Calculated properties

When a neutral C atom on Sb's site in clean GaSb(110) (1.58 nm² cell) is calculated with HSE06-D3(BJ)//r2SCAN+rVV10 (remark: r2SCAN+rVV10 missed its lab check; its electronic state is in doubt), the E$_{seg}$ (layer 6 → top layer), negative if favorable is -0.17 eV, the segregation energy from the sixth atomic layer to the second atomic layer, negative if favourable is -0.39 eV, the E(layer 3) − E(layer 6) is 0.03 eV and the energy of the atom in the fourth layer relative to the sixth layer is -0.08 eV.
When a neutral Mg atom on Ga's site in clean (110) face of GaP (1.25 nm² cell) is calculated with r2SCAN+rVV10 (remark: this method missed its lab check), the E$_{seg}$ (layer 6 → top layer), negative if favorable is -0.44 eV, the segregation energy from the sixth atomic layer to the second atomic layer, negative if favourable is -0.23 eV, the E(layer 3) − E(layer 6) is -0.07 eV and the energy of the atom in the fourth layer relative to the sixth layer is -0.02 eV.